{"formula": "ordered PbGe0.25Si1.75", "sg": "P3m1, no. 156", "xc": "r²SCAN", "density of states within about 0.4 eV of the Fermi level [states/eV per atom]": 0.329}
{"formula": "Sn2WMoSe8", "sg": "P3m1, no. 156", "case": "+6.75% shear strain between [0001] and [1-100]", "xc": "r²SCAN+rVV10", "density of states within about 0.4 eV of the Fermi level [states/eV per atom]": 0.229}
{"formula": "YRu4Pb6", "sg": "I-42m, no. 121", "xc": "PBEsol", "density of states within about 0.4 eV of the Fermi level [states/eV per atom]": 0.702}
{"formula": "In2Ru", "sg": "P4/mmm, no. 123", "xc": "AM05", "density of states within about 0.4 eV of the Fermi level [states/eV per atom]": 0.488}